Simulation summary

Task: estimate the HSE06 result for H on Sb's site in AlSb (F-43m) (charge -2, H relaxed off the site, like an interstitial beside a vacancy) (remark: from a small supercell, whose images affect the defect strongly; rough, as an atom is too loosely held to be harmonic).
Answer: stretching constant k(H–Al) for the nearest Al among atoms neighboring H or its starting site 6.6 eV/Å², H–Al stretching force constant for the 2nd nearest Al atom among the neighbors of H and of its initial site 1.4 eV/Å², radial force constant for the 3rd to 4th shortest H–Al contacts (counting Al atoms neighbouring H or its unrelaxed site) 0.1 eV/Å² and k_stretch(H–Sb) for the 2 nearest Sb neighbouring H or its starting site 0.6 eV/Å²